DFT results

With RPBE, we obtain for HfSrSb6 [Cm] (external pressure of 3 GPa) a V/N of 28.3 A^3/atom.
With rSCAN, we obtain for TaN [P-6m2] (on the lattice of WN) a theoretical electronic band gap of 0.00 eV. Measurements on unstrained TaN (ε, hexagonal, P-62m) find a band gap of 0 eV (a metal, no gap).
Calculations on Ru2Cl3Br3 [Amm2] (+3% uniaxial strain along [100]) with rev-vdW-DF2 yield a near-Fermi-level density of states (DOS, window half-width ≈ 0.2 eV) of 0.795 states/eV per atom, an elastic strain energy of 6.028 meV per atom and an axial stress under uniaxial loading (tensile positive) of 2.602 GPa.
Calculations on ordered CdS0.5Se0.5 [P-4m2] (+2% axial strain along [100] at fixed cross-section) with PBEsol yield a theoretical electronic band gap of 0.61 eV.
Calculations on ZnCdMgO3 [P3m1] (+0.75% uniaxial strain parallel to [1-100]) with CHGNet 0.3.0 (machine-learned potential) yield an elastic strain energy of 0.026 meV per atom and an axial stress under uniaxial loading (tensile positive) of 0.357 GPa.
Calculations on PbAuYMg [F-43m] with PET-OMat-S (machine-learned potential) yield a min. optical phonon freq. at Γ (imag. as negative) of 56.38 cm^-1.
With r²SCAN, we obtain for WCS [C2/m] (external pressure of 5 GPa) a length of lattice vector a of 8.297 Å, a b of 3.072 Å, a c of 6.477 Å, a ρ of 10.84 g/cm³, an average nearest-neighbor distance of 2.061 Å and a minimum first-shell coordination distance d_min of W of 2.179 Å.
Calculations on Nb4TiCN4 [C2/m] (+2% uniaxial strain parallel to [100]) with PET-OMat-S (machine-learned potential) yield a V/N of 10.9 A^3/atom.
Calculations on TlInS2-II [R-3m] (+4.5% shear strain between [0001] and [11-20]) with LDA yield a theoretical electronic band gap of 0.18 eV. When unstrained TlInS2 (C2/c) is measured, the band gap is 2.2 eV (indirect).
With PBE, we obtain for TiSiC2 [P3m1] a theoretical Eg^dir of 0.995 eV.
With GLLB-SC, we obtain for dreyerite (bismuth vanadium tetraoxide) (+1.2% uniaxial strain parallel to [110]) an electron band mass of 1.57 mₑ.
With MACE-MPA-0 (machine-learned potential), we obtain for ZrSiC2 [P3m1] a K0 of 145 GPa.